Simulation summary

dissociation step *CH2C(C)C(CH2)O → *CH2CO + *CH2CC on the (10-11) facet of Ru by harmonic transition-state theory on optB88-vdW//rev-vdW-DF2 (remark: the same calculation in rev-vdW-DF2 missed its lab check on barriers) → 200 °C forward rate constant, log10(k/s⁻¹) 6.7, 300 °C forward rate constant, log10(k/s⁻¹) 8.0, 400 °C forward rate constant, log10(k/s⁻¹) 8.8, log10 kb (s⁻¹ per site, unit coverages) at 300 °C 5.3